DFT results

- 24R-silicon carbide, +1% (0001) biaxial strain: Tersoff (force field) E_strain 3.753 meV/atom, average in-plane stress (tensile positive) 5.702 GPa
- Be3MnAu3Hg (space group R3, No. 146): PET-OMat-S (machine-learned potential) elastic tensor component C11 121.6 GPa, elastic tensor component C12 126.5 GPa, elastic tensor component C13 81.72 GPa, elastic tensor component C33 166.3 GPa, elastic tensor component C44 20.43 GPa